[r2SCAN meta-GGA] Ga3MgBa2Ge4 (space group P-4m2): electric field gradient (EFG) Vzz at barium nuclei = 2.60 ×10²¹ V/m², asymmetry parameter of the electric field gradient at Ba = 0.46, magnitude of CQ(Ba) = 14.8 MHz, maximum barium nuclear quadrupole resonance (NQR) frequency = 7.68 MHz, electric field gradient (EFG) Vzz at magnesium nuclei = -0.12 ×10²¹ V/m², asymmetry parameter of the electric field gradient at Mg = 0.00
[r2SCAN+U] RhCuLa2O6 (space group P21/m): ΔEf = -2.40 eV per atom
[r2SCAN meta-GGA] IrNiYLa (space group Amm2): CIELAB lightness = 80, a* coordinate in CIELAB color space = -1, b* value = 2, chroma (C*ab) = 2
[r2SCAN+rVV10 shifted to the HSE06 gap] UOBr4 (space group I4/m): n(E ⊥ c) at 589 nm = 2.56, nc(589 nm) = 2.11